Computed values

IrSi (space group Pnma, #62), interstitial O diffusion by PBEsol on rescaled r2SCAN geometries (remark: not checked against measurements; one hop wasn't confirmed by a DFT saddle, so a barrier may be higher) => Em along [010] (no ZPE) 0.17 eV, energy barrier for [010] diffusion with zero-point vibrational energy from r2SCAN 0.13 eV
NiSi (space group Pnma), F migration by the interstitial mechanism, on the way F takes a site of Si and pushes that atom out by DFT (r2SCAN) (remark: not checked against measurements) => Em along [010] (no ZPE) 0.69 eV, energy barrier to diffusion along [010] with zero-point correction 0.66 eV
Ni2Si (space group Pnma, #62), interstitial H diffusion by DFT (r2SCAN) (remark: not checked against measurements; reaching this path from the most stable site may cost more) => Em along [010] (no ZPE) 0.43 eV, energy barrier to diffusion along [010] with zero-point correction 0.45 eV